Simulation summary

We ran r2SCAN on scandium incorporated on the magnesium sublattice paired with boron incorporated on the magnesium sublattice in rocksalt MgO (charge state +2) (remark: such values missed their lab check, which had only other elements) and found that its initial-state Mg 2p core-level binding-energy shift relative to the perfect crystal, averaged over 2 atoms 3.6 Å from the defect center is 1.02 eV and its Mg 2p EB(defective) − EB(pristine) in the initial-state picture for an atom 4.2 Å from the defect centre is 1.00 eV.